Computed values

| compound | space group | case | theory | calculated largest energy gap near the Fermi level [eV] | calculated energy of the lowest unoccupied state relative to the highest occupied state [eV] |
|---|---|---|---|---|---|
| monoclinic ordered Ge<sub>0.75</sub>Si<sub>0.25</sub>O<sub>2</sub> | P2/m | neutral Si on the Ge site (site 1 of 2), 48-atom supercell | PBE0@PBE | 4.405 | 4.405 |
| trigonal AlIn<sub>2</sub>N<sub>3</sub> | P3m1 | - | r²SCAN+rVV10 | 0.658 | 0.658 |